{"compound": "amorphous InGaZnO4 with an amorphous SiO2 overlayer (model #2)", "system": "added F atom (bonded to 1 Si at 1.58 Å; 1.5 Å into the amorphous SiO2 from the interface) at an O vacancy with added 2 F (charge 0; at the interface) in a stack", "method": "r2SCAN ΔSCF on HSE06 geometries", "remark": "atoms' shifts narrowly missed their lab check; one small model of the interface", "XPS binding energy of F 1s from the valence-band edge of amorphous InGaZnO4, with single-line calibration to experiment [eV]": 684.75}
{"compound": "a-InGaZnO (In:Ga:Zn = 3:1:1)", "system": "O atom (of a hydroxyl; neighbours Zn at 1.94 Å (which has 4 O), In at 2.29 Å (5 O), In at 2.33 Å (6 O); H at 0.969 Å; 0.97 Å from the defect) at interstitial H (charge +1; as a hydroxyl; nearest metals Zn at 2.3 Å, Zn at 2.5 Å, In at 2.6 Å, In at 2.8 Å and In at 2.8 Å), 1 eV broadening, energy scale calibrated to ZnO's measured peak", "method": "LAK with a full core hole on r2SCAN geometries", "remark": "such values missed their lab check; a learned potential made the glass; includes a lasting rearrangement of the glass", "E_onset (O K-edge, σ = 0.25 Mb) [eV]": 533.22, "O K-edge absorption centroid position in the 528–548 eV window [eV]": 539.49, "O K-edge XAS peak position (1st of 3 peaks) [eV]": 535.4, "position of the 2nd of 3 oxygen K-edge absorption peaks [eV]": 538.1, "position of the 3rd of 3 oxygen K-edge X-ray absorption peaks [eV]": 545.1}
{"compound": "pristine AlN(10-10)", "system": "etch step *AlCl + HCl(g) → *AlCl-Cl + H (on 1 N), where Cl is shared with Al (HCl splitting its H-Cl bond; once the site has reacted with 1 HCl), 0.93 nm² cell", "method": "RPBE//r2SCAN+rVV10", "remark": "not checked against measurements", "reactant adsorption energy (negative if bound) [eV]": -0.39}
{"compound": "(Sr, Ge)-codoped w-GaN with Sr on 16.7% and Ge on 16.7% of cation sites", "system": "stress-free, one quasi-random Ga32Sr8Ge8N48 cell, uniform polarization reversal through the layered hexagonal structure", "method": "r2SCAN+rVV10", "transition-state volume per cation [Å³]": 25.22, "(c/a)_TS": 1.413, "theoretical band gap (at the transition state) [eV]": 0.9}
{"compound": "bare (-111) surface of monoclinic HfO2", "system": "N atom (in C8H24N4Ta; bonded to 2 C and Ta, and to Hf of the surface; one of 2 alike) of the adsorbed product of the step Ta(NMe2)5 → Ta(NMe2)4* + NMe2*, coverage 0.76 per nm²", "method": "HSE06 ΔSCF on r2SCAN+rVV10 geometries", "remark": "its lab check passed, but had no case like this; the product may have lower forms", "N 1s binding energy (referenced to the vacuum level of the adsorbate-free surface, calibrated to one measured line) [eV]": 403.58}
{"compound": "interstitial H near the interface of HfO2 on Ga-terminated GaAs(001)", "system": "2.5 Å into the GaAs from interface 2, the lower cation-terminated (001) face of GaAs against HfO2, bonded to 1 As at charge +1, bonded to 1 Ga at charge -1", "method": "HISS", "remark": "one site in one model; its depth differs with its charge; the same calculation in HSE06 missed its lab check", "effective U for charge state 0 [eV]": -0.32}
{"compound": "an extra Ag atom in amorphous Ru50Ti50", "system": "relaxed from the largest voids, mean over sites", "method": "PBEsol on r2SCAN geometries", "remark": "not checked against measurements; a learned potential made the glass; the glass settled further at some sites", "solution energy referenced to bulk Ag [eV]": 1.06}
{"compound": "a-InGaZnO (In:Ga:Zn = 5:1:3)", "system": "O atom (neighbours In at 2.10 Å (which has 5 O), In at 2.13 Å (6 O), In at 2.17 Å (6 O), In at 2.55 Å (6 O)), defect-free, quenched sample 5, 1 eV broadening, energy scale calibrated to ZnO's measured peak", "method": "r2SCAN with half a core hole", "remark": "such values missed their lab check; a learned potential made the glass", "E_onset (O K-edge, σ = 0.25 Mb) [eV]": 531.08, "O K-edge absorption centroid position in the 528–548 eV window [eV]": 538.34, "O K-edge XAS peak position (1st of 3 peaks) [eV]": 533.1, "position of the 2nd of 3 oxygen K-edge absorption peaks [eV]": 539.0, "position of the 3rd of 3 oxygen K-edge X-ray absorption peaks [eV]": 543.7}
{"compound": "a-InGaZnO (In:Ga:Zn = 1:3:6)", "system": "O atom (bonded to 2 Ga and 1 Zn; 3.65 Å from the defect) at interstitial H (charge -1; as a hydroxyl; nearest metals Ga at 2.5 Å, Zn at 2.7 Å, Ga at 2.8 Å, Zn at 2.9 Å and In at 2.9 Å)", "method": "DFT (r2SCAN)", "remark": "such values missed their lab check; a learned potential made the glass; metals trap two of the electrons, and in HSE06 such forms are almost never as stable as charge +1; includes a lasting rearrangement of the glass", "electric quadrupole coupling constant C_Q of the O-17 nucleus [MHz]": 4.61, "electric field gradient asymmetry parameter": 0.85}
{"compound": "Mg_i in amorphous CaMgSi2O6", "system": "Fermi level at mid-gap", "method": "HSE06 on r2SCAN geometries", "remark": "not checked against measurements; a learned potential made the glass", "preferred charge state [e]": 2}
{"compound": "oxygen interstitial near the heterointerface of an amorphous HfO2 film on amorphous InGaZn4O7", "system": "0.3 Å into the amorphous HfO2 from interface 2, bonded to 1 O at charge +2, bonded to 1 Hf + 1 In + 1 Zn at charge -2, Fermi level at the VBM of amorphous InGaZn4O7, against O2 molecules", "method": "HISS", "remark": "one site in one model; includes a wider rearrangement of the stack; not converged with the cell's size; not checked against measurements", "defect formation energy in charge state -1 [eV]": 3.67, "defect formation energy in charge state -2 [eV]": 5.85}
{"compound": "gaseous Ga(NEtMe)3", "system": "name: tris(ethylmethylamido)gallium", "method": "binary-encounter-Bethe (BEB) theory on Hartree-Fock orbitals with an ωB97M-V threshold", "remark": "this method missed its lab check", "peak total electron-impact ionisation cross-section [Å²]": 33.4}
{"compound": "RhO(chd)* → RhO* + chd* on the Rh(100) surface", "system": "chd: 1,3-cyclohexadiene", "method": "r2SCAN+rVV10//rev-vdW-DF2", "remark": "this method puts whole depositions too far uphill", "energy change of the surface reaction, each species adsorbed on its own [eV]": -0.08}
{"compound": "gas-phase dissociative electron attachment e⁻ + FeCpMe(CO)2 → FeMe(CO)2 + Cp⁻", "method": "ωB97M-V//ωB97X-D3(BJ)", "remark": "not checked against measurements; the double hybrid and the other functionals disagree; a ground state's spin is unsure", "0 K thermochemical limit for the reaction [eV]": 1.65}
{"compound": "decomposition of SiH2I2* to SiH2I* + I* over silicon-terminated CoSi2(111) with preadsorbed chlorine (9.0 atoms/nm²)", "system": "1.12 nm² cell", "method": "harmonic transition-state theory on RPBE//rev-vdW-DF2", "remark": "the surface itself rearranges; may include a further rebuilding of the surface; only an estimate, as no saddle converged; the reactant is unbound in this method, so this means little", "base-10 logarithm of the forward reaction rate constant in s⁻¹ at 200 °C": -24.2, "base-10 logarithm of the forward reaction rate constant in s⁻¹ at 300 °C": -17.8, "base-10 logarithm of the forward reaction rate constant in s⁻¹ at 400 °C": -13.4}
{"compound": "In-Zn-O in the amorphous phase (In:Zn at. ratio 1:5)", "system": "O atom (bonded to 2 In and 2 Zn; 3.65 Å from the defect) at an O vacancy holding two H (charge +2; as one H on metal and a hydroxyl; the missing O was bonded to 4 Zn; nearest metals Zn at 1.9 Å, Zn at 2.0 Å, Zn at 2.2 Å, Zn at 2.4 Å and Zn at 2.7 Å)", "method": "DFT (r2SCAN)", "remark": "not checked against measurements; a learned potential made the glass; without the cell's charged background, about 0.2 eV higher per unit of positive charge; with the core hole its sign may differ", "ΔE_B(O 1s, initial state) with respect to the pristine-film O average [eV]": 0.52, "initial-state O 1s core-level binding energy shift relative to the same atom in the defect-free structure [eV]": -0.01}
{"compound": "Zr(NEtMe)4 adsorbed on GaN(0001), with OH on three in four of the top Ga atoms and H2O on the rest", "system": "coverage 0.95 per nm², intact", "method": "ωB97M-V//r2SCAN+rVV10", "remark": "not checked against measurements; the slab has an unscreened polarization field; the surface is metastable, as it has a lower form; at best metastable, as a reacted form is lower in r2SCAN+rVV10", "E_ad (negative values indicate attraction to the surface) [eV]": -1.11}
{"compound": "the aqueous equilibrium [TaO(OH)4(H2O)]⁻ + C4H6O5 ⇌ [Ta(C4H3O5)(OH)3]⁻ + 3 H2O", "system": "ligand, in any protonation state: L-malate", "method": "ωB97M-V/SMD//B3LYP-D4 with no outer waters", "remark": "not checked against measurements, and ωB97M-V/SMD's mean absolute error on binding constants is 9.3 log units", "decadic logarithm of K_eq at 25 °C": 17.8, "standard-state reaction Gibbs free energy (25 °C) [kJ mol⁻¹]": -101.7}
{"compound": "Cd-substituted Si (Fd-3m, dopant site fraction 3.12%, dopant density 1.5×10²¹ cm⁻³)", "system": "periodic array of neutral dopants, at the undoped r2SCAN lattice, no spin-orbit coupling", "method": "HSE06 on r2SCAN geometries", "remark": "not checked against measurements; unreliable, as the coarse k-mesh may polarize the carriers falsely; its carriers are neither clearly free nor bound", "CBM spin splitting (minority − majority) [eV]": 0.042}
{"compound": "reaction MoHCp(CO)3* → MoCp(CO)3* + H* on Mo(110) precovered with 9.1 NH per nm²", "system": "1.75 nm² cell", "method": "harmonic transition-state theory on r2SCAN+rVV10//rev-vdW-DF2", "remark": "the same calculation in rev-vdW-DF2 missed its lab check on clean surfaces' barriers; the layer has a lower arrangement that the search missed; no saddle was found on the path; may be too fast, as any rise to the separated fragments isn't counted", "log₁₀ of the reaction probability per gas-surface collision at 300 °C, without blocking by the layer": 0.0}
{"compound": "Ti_i in amorphous Ta40W35Si25", "system": "relaxed from the largest voids, mean over sites", "method": "DFT (r2SCAN)", "remark": "a learned potential made the glass", "Ti Bader charge at the local minimum [e]": 0.97, "QTAIM atomic volume of Ti at the equilibrium position [Å³]": 10.2, "m_Ti at the local minimum [Bohr magnetons]": 0, "nearest-neighbour distance from Ti at its equilibrium position [angstrom]": 2.44}
{"compound": "single Sr impurity in porous organosilicate glass (SiCOH) with methyl groups numbering two-thirds of the Si atoms", "system": "charge +1, mean over cells' lowest sites", "method": "DFT (r2SCAN)", "remark": "this method missed its lab check; the glass is a bond-switching model", "d_NN of Sr [angstrom]": 2.61}
{"compound": "MgO", "space_group": "Fm-3m", "system": "B on Mg's site next to Ga on Mg's site, charge +2, Cs symmetry, local vibrational mode: the 3rd highest of 4, mostly of atoms other than the defect's B", "method": "RPBE at r2SCAN's lattice", "remark": "its lab check passed, but had no case like this", "harm. freq. [cm^-1]": 839}
{"compound": "aqueous equilibrium [Ni(C10H12N2O8)(H2O)]²⁻ ⇌ [Ni(C10H12N2O8)(OH)]³⁻ + H⁺", "system": "ligand, in any protonation state: ethylenediaminetetraacetate", "method": "ωB97M-V/SMD//B3LYP-D4 with no outer waters and a literature proton hydration energy", "remark": "this method missed its lab check; the method's mean absolute error on like measurements is 4.1 log units; a species may have a lower form", "acid dissociation exponent at 25 °C": 16.8, "standard-state reaction Gibbs free energy (25 °C) [kJ mol⁻¹]": 96.0}
{"compound": "amorphous Ga-Zn oxide (Ga:Zn = 1:5)", "system": "O atom (bonded to 1 Ga and 3 Zn; 3.30 Å from the defect) at interstitial H (charge -1; as H on metal; nearest metals Zn at 1.6 Å, Ga at 2.6 Å, Zn at 2.7 Å, Zn at 3.0 Å and Ga at 3.0 Å)", "method": "DFT (r2SCAN)", "remark": "not checked against measurements; a learned potential made the glass; usually not the lowest form at this charge; includes a lasting rearrangement of the glass; without the cell's charged background, about 0.2 eV higher per unit of positive charge; with the core hole its sign may differ", "ΔE_B(O 1s, initial state) with respect to the pristine-film O average [eV]": -0.37, "initial-state O 1s core-level binding energy shift relative to the same atom in the defect-free structure [eV]": 0.03}
{"compound": "a-InGaZnO4 model prepared by cooling at 3 K/ps", "system": "O atom (neighbours Ga at 1.87 Å (which has 4 O), Ga at 1.88 Å (4 O), In at 2.21 Å (5 O)), defect-free, quenched sample 6", "method": "DFT (r2SCAN)", "remark": "not checked against measurements; a learned potential made the glass", "ΔE_B(O 1s, initial state) with respect to the pristine-film O average [eV]": 0.06}
{"compound": "uncovered (110) surface of SnO2 with the rutile structure", "system": "ordered monolayer of the thiol C11H25NS (R-SH → RS* + H*, R = 11-aminoundecyl, H* on a surface anion)", "method": "rev-vdW-DF2", "remark": "not checked against measurements; sensitive to the slab's thickness; a small difference, which magnifies errors", "grafting energy per additional molecule between grafting densities of 2.33 and 3.11 nm⁻² (negative = favourable) [eV]": -2.3, "grafting energy per additional molecule between grafting densities of 3.11 and 4.66 nm⁻² (negative = favourable) [eV]": -1.0}
{"compound": "polar orthorhombic HfO2(111) thin film (space group Pca2_1) with nickel (111) top and bottom electrodes shorted together", "system": "6 cation planes thick, fcc Ni strained to fit the film, abrupt single-domain model, polarization counted from cubic fluorite, at the interface that the polarization points toward", "method": "r2SCAN+rVV10", "remark": "not checked against measurements", "vertical distance between the outermost film cations and the electrode's surface plane [angstrom]": 2.56, "first-layer buckling of the electrode [angstrom]": 0.51, "σ_Bader (electrode half next to the interface) [e/nm²]": -0.69, "mean magnetic moment in the electrode's first plane [μB]": 0.65, "mean QTAIM charge of the outermost O atoms in the film [e]": -1.27, "largest outward offset of the film's O from its terminal cation layer [angstrom]": 0.88}
{"compound": "gas-phase insertion Pt(MeCp)(CH3)3 + SiF2 → Pt(SiF2CH3)(MeCp)(CH3)2", "method": "transition-state theory with Eckart tunneling on ωB97M-V//ωB97X-D3(BJ)", "remark": "this method missed its lab check on rates; a far lower saddle may exist; may be far slower at low pressure", "base-10 logarithm of the limiting high-pressure rate constant k_∞ in cm³ molecule⁻¹ s⁻¹ at 100 °C": -33.0, "base-10 logarithm of the limiting high-pressure rate constant k_∞ in cm³ molecule⁻¹ s⁻¹ at 200 °C": -29.2, "base-10 logarithm of the limiting high-pressure rate constant k_∞ in cm³ molecule⁻¹ s⁻¹ at 300 °C": -26.8, "base-10 logarithm of the limiting high-pressure rate constant k_∞ in cm³ molecule⁻¹ s⁻¹ at 400 °C": -25.0}
{"compound": "Si(100)-(2×1):F with one F per dimer Si atom", "system": "one impact of a neutral 25 eV Kr atom, incident along the normal, on a line that passes 1.31 Å from Si 2.5 Å below the top and 0.63 Å from Si 3.9 Å below the top, slab at 0 K", "method": "r2SCAN molecular dynamics", "remark": "one trajectory, not a mean", "residual kinetic energy of the retained atoms when the run ends at 663 fs [eV]": 4.48, "final ΔE_pot (t = 663 fs) [eV]": 11.31, "heat carried away to the surrounding material via damping during the entire 663 fs simulation [eV]": 9.40}
{"compound": "sinoite (disilicon dinitride oxide)", "system": "Bi incorporated on the Si sublattice (Bi(Si)), charge 0, spin 1/2, about C1 symmetry, nucleus: N with 2 Si at 1.69 to 1.70 Å and 1 Bi at 2.12 Å, 3.46 Å from the atom with the most spin", "method": "hybrid DFT (HSE06)", "isotropic part of the nitrogen-14 hyperfine tensor [MHz]": 22.5, "¹⁴N dipolar HFCC A_dip (A∥ = A_iso + 2A_dip) [MHz]": 3.69, "quadrupolar coupling constant C_Q for nitrogen-14 [MHz]": -2.71, "asymmetry parameter η": 0.53, "Voronoi spin population of the atom [electrons]": 0.066, "net s-electron spin within the atom's projector augmented-wave sphere [electrons]": 0.008}
{"compound": "the gas-phase protolysis AlH(CH3)2 + CH3CH2OH → Al(CH3CH2O)(CH3)2 + H2", "method": "r2SCAN-D4//ωB97X-D3(BJ)", "remark": "the same calculation in ωB97M-V missed its lab check on activation energies", "298 K activation enthalpy for the singlet channel measured from the separated-reactant asymptote [kJ mol⁻¹]": -56.9}